Simulation summary

cubic BaSnO₃(100)/palmierite-type Ba₃V₂O₈(0001) junction
functional: r2SCAN+rVV10
separation work: 0.915 J m-2
minimum interfacial distance: 2.11 Å
interfacial dipole: 2.38 eV

β-Ta₂N(101̄0)/orthorhombic AlGaN₂(100) [wurtzite (11-20)] junction
functional: r2SCAN+rVV10
remark: this method failed a lab check: work of separation
separation work: 3.75 J m-2

hexagonal Mg(0001)/hexagonal Pd₂Si(0001) junction, lattice match 3
functional: r2SCAN+rVV10
separation work: 2.66 J m-2
minimum interfacial distance: 2.62 Å
Φ(Mg) − Φ(Pd₂Si): -0.655 eV

Fm-3m Rh(111) on P63mc AlN(10-10), fit 2
functional: r2SCAN+rVV10
remark: this method failed a lab check: work of separation
separation work: 2.65 J m-2

cubic RbCl(110)/cubic InSb(110) junction, lattice match 2
functional: r2SCAN+rVV10
separation work: 0.449 J m-2
minimum interfacial distance: 2.78 Å
interfacial dipole: -1.54 eV

fcc Rh(111)/tetragonal CuAl₂(110) junction
functional: r2SCAN+rVV10
separation work: 4.73 J m-2
minimum interfacial distance: 2.31 Å
Φ(Rh) − Φ(CuAl₂): 0.716 eV

P4/mbm Nb3Si2(110) on Fm-3m CaO(100), fit 2
functional: r2SCAN+rVV10
remark: this method failed a lab check: work of separation
separation work: 1.35 J m-2

Sc(0001)/YOF(0001) interface
functional: r2SCAN+rVV10
remark: this method failed a lab check: a work of adhesion's change between two substrates
ideal work of separation (W_sep): 0.760 J m-2
min(W_sep, 2γ_metal): 0.756 J m-2
equilibrium wetting angle θeq: 120 deg

cubic FeCo(110)/cubic Li₂S(111) junction, lattice match 2
functional: r2SCAN+rVV10
remark: this method failed a lab check: work of separation
separation work: 0.765 J m-2

cubic BaO(100)/tetragonal Bi₂O₂Se(112) junction
functional: r2SCAN+rVV10
separation work: 0.788 J m-2
minimum interfacial distance: 2.18 Å
interfacial dipole: -1.95 eV

cubic SrMg(110)/bcc V(110) junction
functional: r2SCAN+rVV10
separation work: 2.21 J m-2
minimum interfacial distance: 2.94 Å
Φ(SrMg) − Φ(V): -2.08 eV

fcc Ag(111)/hexagonal Si₃N₄(0001) junction
functional: r2SCAN+rVV10
remark: this method failed a lab check: work of separation
separation work: 1.51 J m-2